Cu7BiO12 (space group Im-3), neutral Cu vacancy (6-fold site), 40-atom cell by HISS => average DOS within approximately ±0.4 eV of the Fermi level 0.132 states/eV per atom
tetragonal BiSn4La3 (space group I4/mcm), neutral La vacancy defect (8-fold site), calculated in a cell of 32 atoms by r²SCAN => average DOS within approximately ±0.4 eV of the Fermi level 0.478 states/eV per atom
orthorhombic Pd4SrSi (space group Pmma), neutral Pd vacancy defect (site 1 of 3), calculated in a cell of 24 atoms by AM05 => average DOS within approximately ±0.4 eV of the Fermi level 0.352 states/eV per atom
rhombohedral TaZr3S8 (space group R-3m), neutral interstitial S, calculated in a cell of 24 atoms by HSE06+D3(BJ) => average DOS within approximately ±0.4 eV of the Fermi level 0.277 states/eV per atom
monoclinic NbTi3Ge5Si3 (space group P2) by HSE => average DOS within approximately ±0.4 eV of the Fermi level 0.234 states/eV per atom
tetragonal NiIr3 (space group P4/mmm), Pd substitutional on Ni, 1 of 8 replaced by HSE => average DOS within approximately ±0.4 eV of the Fermi level 0.673 states/eV per atom
monoclinic Al4Cu4WTa3 (space group Cm), neutral Ta vacancy defect (next to 5 Al, 7 Cu, 3 Ta and 1 W), calculated in a cell of 36 atoms by r2SCAN+SOC => average DOS within approximately ±0.4 eV of the Fermi level 0.437 states/eV per atom
Rh7Si (space group Pmm2) by r2SCAN+rVV10 => average DOS within approximately ±0.4 eV of the Fermi level 1.217 states/eV per atom
tetragonal Rh7ScCa2P3 (space group I-4m2), Ti substitutional on Ca, 1 of 4 replaced by GGA-PBEsol => average DOS within approximately ±0.4 eV of the Fermi level 0.618 states/eV per atom
Cu2C3S3 (space group P-1) by WC => average DOS within approximately ±0.4 eV of the Fermi level 0.232 states/eV per atom
trigonal VCr4Te8 (space group P-3m1), Cd substitutional on Cr (8-fold site), 1 of 8 replaced by HISS => average DOS within approximately ±0.4 eV of the Fermi level 0.244 states/eV per atom, spin polarisation in the vicinity of the Fermi level 32.10 %, total magnetization of the cell 23.12 μ_B, max. atomic spin moment m_s 3.579 μ_B
cubic Pt7Mg (space group Fm-3m) by TM => average DOS within approximately ±0.4 eV of the Fermi level 1.022 states/eV per atom
Zr2Ti3VC6 (space group P4/mmm) by HSE => average DOS within approximately ±0.4 eV of the Fermi level 0.186 states/eV per atom
tetragonal NiCo5Fe2 (space group I4/mmm) by r²SCAN (remark: doubtful: two programs disagree under PBEsol) => average DOS within approximately ±0.4 eV of the Fermi level 0.718 states/eV per atom, spin polarisation in the vicinity of the Fermi level -64.56 %
trigonal Ga3CoLa3Ge2 (space group P31m), neutral Ga-on-La antisite defect, calculated in a cell of 27 atoms by HSE => average DOS within approximately ±0.4 eV of the Fermi level 0.326 states/eV per atom, spin polarisation in the vicinity of the Fermi level 16.92 %, total magnetization of the cell 3.002 μ_B, max. atomic spin moment m_s 1.730 μ_B
cubic PdIrLa2 (space group Fm-3m), Mn substitutional on Ir, 1 of 8 replaced by GGA-PBEsol => average DOS within approximately ±0.4 eV of the Fermi level 0.714 states/eV per atom, spin polarisation in the vicinity of the Fermi level -10.88 %, total magnetization of the cell 3.246 μ_B, max. atomic spin moment m_s 3.816 μ_B
tetragonal Cu4CaAs2 (space group P42/mnm) by GGA-PBEsol => average DOS within approximately ±0.4 eV of the Fermi level 0.234 states/eV per atom
Zr3O (space group R-3c), Ga substituting for Zr, 1 in 24 by HSE => average DOS within approximately ±0.4 eV of the Fermi level 0.368 states/eV per atom
cubic TlLa3C (space group Pm-3m) by r²SCAN => average DOS within approximately ±0.4 eV of the Fermi level 0.627 states/eV per atom
V3Co7 (space group C2/m), Mn substituting for V (next to 12 Co), 1 in 9 by optPBE-vdW => average DOS within approximately ±0.4 eV of the Fermi level 1.120 states/eV per atom, spin polarisation in the vicinity of the Fermi level 8.18 %, total magnetization of the cell 3.017 μ_B, max. atomic spin moment m_s 2.296 μ_B
trigonal Sn4VS3Se7 (space group P3m1), Bi substitutional on Sn (site 2 of 4), 1 of 12 replaced by HSE06+D3(BJ) => average DOS within approximately ±0.4 eV of the Fermi level 0.201 states/eV per atom, spin polarisation in the vicinity of the Fermi level 26.64 %, max. atomic spin moment m_s 1.933 μ_B
cubic InZn3Co8Mn4 (space group Pm-3m) by GGA-PBEsol => average DOS within approximately ±0.4 eV of the Fermi level 1.113 states/eV per atom, spin polarisation in the vicinity of the Fermi level 39.83 %, max. atomic spin moment m_s 2.625 μ_B, E_MCA (positive: easy axis, negative: easy plane) 0.000 meV/atom, MCA energy density (+ easy axis, − easy plane) 0.000 MJ/m³, atomic orbital magnetic moment (most magnetic element) 0.018 μ_B
β-MoB2 (space group R-3m), Ga substituting for Mo, 1 in 8 by GGA-PBEsol => average DOS within approximately ±0.4 eV of the Fermi level 0.235 states/eV per atom
In2SnGeTe4 (space group P2/m) by r2SCAN+SOC => average DOS within approximately ±0.4 eV of the Fermi level 0.379 states/eV per atom